r2SCAN+rVV10 run on triclinic Ag5O4P (P-1) finished: ΔEf = -0.99 eV per atom